| Compound | Symmetry | Case | Method | Remark | Result |
|---|---|---|---|---|---|
| gas-phase reaction Al(N(CH3)2)Br2 → AlHBr2 + CH3NCH2 | - | - | ωB97M(2)//PBE0-D3(BJ) | the same calculation in ωB97M-V missed its lab check on main-group barriers; the saddle lies below the separated products | activation enthalpy ΔH‡ at 298 K, one step 168.8 kJ mol⁻¹ |
| polar orthorhombic (Pca21) ZrO2 with Ce on 6.25% of the cation sites | - | stress-free, one quasi-random Zr30Ce2O64 cell | HSE06 hybrid DFT | not checked against measurements | theoretical electronic band gap (counting any defect levels) 4.10 eV |
| the reaction Sc(Me-amd)Cp2(g) + 2 [AlI3]2(g) + 5 H2(g) → Al3Sc(s) + AlCp(g) + CpH(g) + CH3NCCH2(g) + HCN(g) + 12 HI(g) | - | Me-amd: N,N'-dimethylacetamidinate | ωB97M(2) with measured sublimation enthalpies and rev-vdW-DF2's formation energy of the solid | the same calculation in ωB97M-V missed its lab check | reaction enthalpy ΔH at T = 298 K 19.94 eV |
| 180° domain wall on the (110) plane of Pca2_1 Hf0.5Zr0.5O2 | - | with the tetragonal pattern kept and the polar layers in register, cations ordered in planes that alternate along c | LDA on r2SCAN+rVV10 geometries | not checked against measurements; the cell's two walls differ | domain wall energy density 339.4 mJ/m²; domain-wall migration barrier for a one-step shift of the whole wall, with O staying in its cation tetrahedron 80.9 mJ/m² |
| free-standing Hf0.5Zr0.5O2 slab (parent phase: polar orthorhombic Pca21, orientation: (111), cation layers: 5) | - | polar c axis, alternating Hf/Zr planes, Cl⁻ and H⁺ added to the positive and negative faces respectively, 1 of each per 45 Å² surface cell | r2SCAN+rVV10 | not checked against measurements | mean nearest-neighbor cation–anion distance in cation layer 1 from the polarization's positive face 2.157 Å; mean nearest-neighbor cation–anion distance in cation layer 2 from the polarization's positive face 2.139 Å; mean nearest-neighbor cation–anion distance in cation layer 3 from the polarization's positive face 2.140 Å; mean nearest-neighbor cation–anion distance in cation layer 4 from the polarization's positive face 2.139 Å; mean nearest-neighbor cation–anion distance in cation layer 5 from the polarization's positive face 2.119 Å |
| HfF4 (100) surface | - | reaction Hf* + 4 F* + 3 HCl(g) → Hf vacancy + HfFCl3(g) + 3 HF(g) at a top Hf atom (originally bonded to 6 F), simulation cell with a 1.52 nm² cross-section parallel to the surface | HSE06-D3(BJ)//r2SCAN+rVV10 | r2SCAN+rVV10 missed its lab check on which materials etch | energy of the overall reaction per atom removed 3.60 eV |
| Ta at the Σ9 (221)[1-10] symmetric tilt grain boundary in fcc Cu | - | one solute atom per 0.77 nm² | DFT (PBEsol) | the same calculation in r2SCAN missed its lab check | ΔE_seg for the most stable segregation site, bulk Cu substitutional reference (negative = attractive) -0.32 eV |
| alpha-Al2O3 | R-3c | interstitial Fe, charge -1, spin 1/2, about C1 symmetry, nucleus: O with 3 Al at 1.82 to 1.89 Å and 1 Fe at 1.86 Å, 1.86 Å from the atom with the most spin | PBEsol on HSE06 geometries | this charge is never the stable one | isotropic ¹⁷O hyperfine constant A_iso 11.1 MHz; axial component of the ¹⁷O hyperfine tensor, (A∥ − A_iso)/2 4.45 MHz; ¹⁷O quadrupole coupling constant 2.37 MHz; ∫(ρ↑ − ρ↓) dV over the atom's Voronoi cell 0.018 electrons |